* orthorhombic Bi<sub>2</sub>InSbTe<sub>6</sub> (Imm2): DFT (PBEsol) minimum optical phonon frequency ω<sub>min</sub> at the Γ point (imaginary modes negative) 22.84 cm^-1
* hexagonal SrLa<sub>2</sub>Cu<sub>6</sub> (P6/mmm): PET-OMAD-S (machine-learned potential) (remark: doubtful: it relaxed to a cell whose proportions differ from the given one's by over 8%) minimum optical phonon frequency ω<sub>min</sub> at the Γ point (imaginary modes negative) 74.72 cm^-1
* Ca2Zn3In (Cm): MACE-MPA-0 (machine-learned potential) minimum optical phonon frequency ω<sub>min</sub> at the Γ point (imaginary modes negative) 61.53 cm^-1
* rhombohedral Pt<sub>3</sub>Ni<sub>4</sub> (R-3m): PET-OMat-S (machine-learned potential) minimum optical phonon frequency ω<sub>min</sub> at the Γ point (imaginary modes negative) 33.90 cm^-1
* hexagonal MoPt<sub>3</sub>Ni<sub>3</sub> (P6<sub>3</sub>/m): EAM (force field) minimum optical phonon frequency ω<sub>min</sub> at the Γ point (imaginary modes negative) 59.12 cm^-1
* hexagonal Ta<sub>4</sub>AuSiC<sub>2</sub> (P-6m2): DFT (PBEsol) minimum optical phonon frequency ω<sub>min</sub> at the Γ point (imaginary modes negative) 65.15 cm^-1
* trigonal SrCaNi<sub>3</sub> (P3m1): PET-OMat-S (machine-learned potential) minimum optical phonon frequency ω<sub>min</sub> at the Γ point (imaginary modes negative) 64.14 cm^-1
* tetragonal MoAl<sub>4</sub> (I4/m): DFT (PBEsol) minimum optical phonon frequency ω<sub>min</sub> at the Γ point (imaginary modes negative) 200.2 cm^-1
* MgAuIn (F-43m): DFT (PBEsol) minimum optical phonon frequency ω<sub>min</sub> at the Γ point (imaginary modes negative) 128.6 cm^-1
* rhombohedral PtAgCu<sub>2</sub> (R-3m): EAM (force field) minimum optical phonon frequency ω<sub>min</sub> at the Γ point (imaginary modes negative) 31.18 cm^-1
* Sc6AlN7 (C2/m): DFT (PBEsol) minimum optical phonon frequency ω<sub>min</sub> at the Γ point (imaginary modes negative) 96.90 cm^-1
* orthorhombic YMoN<sub>3</sub> (Ama2): DFT (PBEsol) minimum optical phonon frequency ω<sub>min</sub> at the Γ point (imaginary modes negative) 74.50 cm^-1